When CdCN<sub>2</sub> (01-12) with a LiH (100) overlayer is calculated with r2SCAN+rVV10 with HSE06 band edges, the E<sub>v</sub>(film) - E<sub>v</sub>(substrate) is -0.305 eV and the E<sub>c</sub>(film) - E<sub>c</sub>(substrate) is 0.0611 eV.
When PbCl<sub>2</sub> (001) with a BaCl<sub>2</sub> (001) overlayer is calculated with r2SCAN+rVV10 with HSE06 band edges, the E<sub>v</sub>(film) - E<sub>v</sub>(substrate) is 0.0950 eV and the E<sub>c</sub>(film) - E<sub>c</sub>(substrate) is 2.09 eV.
We ran r2SCAN+rVV10 with HSE06 band edges on ZrTe<sub>2</sub> (0001) deposited on CaF<sub>2</sub> (111) (remark: this method failed a lab check: a barrier's change between two metals on one substrate) and found that its electron Schottky barrier is 4.82 eV and its hole Schottky barrier is 4.67 eV.
When Ir (111) on scheelite-type CaWO<sub>4</sub> (001) is calculated with r2SCAN+rVV10 (remark: this method failed a lab check: a work of adhesion's change between two substrates), the work of separation (WoS) is 0.660 J m⁻², the work of adhesion (limited to the metal's work of cohesion) is 0.655 J m⁻² and the Young contact angle θ<sub>Y</sub> is 141 °.
When Ta6C2N [P-31m] is calculated with r2SCAN+rVV10, the crystal density is 15.36 g/cm³, the energy relative to competing phases is 12 meV/atom, the cohesive energy of the solid is 8.64 eV per atom and the Fermi-level density of states is 0.28 per eV per atom.
We ran r2SCAN+rVV10 on P63mc ZnO(10-10) on P2/c ScTaO4(010) and found that its work of interfacial separation is 1.88 J m⁻², its minimum interfacial distance is 1.98 Å and its interface dipole potential is 0.149 eV.
We ran r²SCAN on trigonal CsZr<sub>2</sub>N<sub>3</sub> [P-3m1] and found that its crystal density is 6.32 g/cm³, its energy relative to competing phases is -3 meV/atom and its cohesive energy of the solid is 5.83 eV per atom.
When KPrTe<sub>2</sub> (10-14)/AgYTe<sub>2</sub> (100) is calculated with r2SCAN+rVV10, the work of interfacial separation is 0.361 J m⁻², the minimum interfacial distance is 2.83 Å and the interface dipole potential is -1.30 eV.
When TiSi<sub>2</sub>/SiGe (001) is calculated with r2SCAN with HSE06 band edges, the electron Schottky barrier is 0.595 eV and the hole Schottky barrier is 0.439 eV.
When KZnF<sub>3</sub> (110)/SnO<sub>2</sub> (100) is calculated with r2SCAN+rVV10, the work of interfacial separation is 1.55 J m⁻², the minimum interfacial distance is 2.00 Å and the interface dipole potential is -0.847 eV.
We ran r2SCAN+rVV10 on PtGe<sub>2</sub> (101)/MgO (100), lattice match 2 and found that its minimum interfacial distance is 2.01 Å and its interface dipole potential is 1.17 eV.
We ran an optimally tuned hybrid (PBE-based) on trigonal NH<sub>4</sub>NaLi<sub>2</sub>Lu<sub>3</sub>Be<sub>2</sub>F<sub>17</sub> [P31c] and found that its tuned short-range exact-exchange mixing parameter is 47.5 % and its quadratic spread of the Wannier function used to tune the functional is 0.63 Å².
When Pt (100)/WO<sub>3</sub> (001) is calculated with r2SCAN+rVV10 (remark: this method failed a lab check: work of separation), the work of interfacial separation is 0.709 J m⁻².
When a vertical PdS<sub>2</sub>/MoSe<sub>2</sub> heterostructure of monolayers is calculated with HSE06 with r2SCAN's spin-orbit shift, the calculated band gap E<sub>g</sub> of the bottom layer is 1.79 eV and the calculated band gap E<sub>g</sub> of the top layer is 2.21 eV.
When YNbO<sub>4</sub> (010)/YCuO<sub>2</sub> (10-10) is calculated with r2SCAN+rVV10, the work of interfacial separation is 1.28 J m⁻², the minimum interfacial distance is 2.20 Å and the interface dipole potential is 0.856 eV.
We ran r2SCAN+rVV10 on AlF<sub>3</sub> (0001)/Te<sub>2</sub>O<sub>5</sub> (001), lattice match 3 and found that its work of interfacial separation is 1.21 J m⁻², its minimum interfacial distance is 1.81 Å and its interface dipole potential is 3.10 eV.